First-principles data

Within r2SCAN+rVV10, PaHfTc₂ (211) (space group Fm-3m, no. 225) is found to have an electron work function of 3.5 eV.
Within r2SCAN, orthorhombic Ti₃Sn (010) is found to have an electron work function of 4.0 eV.
Within r2SCAN, CuSn₂As₃ (010) (space group Cc, no. 9) is found to have an electron work function of 4.7 eV.
The (11-21) surface of YCo3Ni2 (space group P6/mmm) was studied in r2SCAN, where its electron work function equals 4.0 eV.
Within r2SCAN, the (10-12) surface of Zr5CuSn3 (space group P63/mcm) is found to have an electron work function of 4.0 eV.
Within r2SCAN+rVV10, Y₂SnSb (101) (space group Cmcm, no. 63) is found to have an electron work function of 3.9 eV.
Within r2SCAN+rVV10, V₂AlN (10-10) (space group P6₃/mmc, no. 194) is found to have an electron work function of 4.0 eV.
Sc₅Sb₄Te (105) (space group Immm, no. 71) was studied in r2SCAN+rVV10, where its electron work function equals 4.0 eV.
NbAu₃ (010) (space group Pmmn, no. 59) was studied in r2SCAN, where its electron work function equals 4.8 eV.
Within r2SCAN, Nb₆PdPt (321) (space group Pm-3, no. 200) is found to have an electron work function of 3.9 eV.
Within r2SCAN, the (100) surface of Ti4VGa3 (space group I4/mmm) is found to have an electron work function of 4.6 eV.
CoTh₃Te₂ (001) (space group C2/m, no. 12) (spin-paired calculation) was studied in r2SCAN, where its electron work function equals 4.5 eV.
ThMn₂Co₃ (11-21) (space group P6/mmm, no. 191) was studied in r2SCAN, where its electron work function equals 3.8 eV.
In₂Ti₅N₃ (01-12) (space group R-3m, no. 166) was studied in PBEsol, where its electron work function equals 3.7 eV.
B2 ScRu (310) (space group Pm-3m, no. 221) was studied in r2SCAN, where its electron work function equals 3.5 eV.
The (001) surface of ZrTi4N (space group C2/c) was studied in r2SCAN, where its electron work function equals 3.1 eV.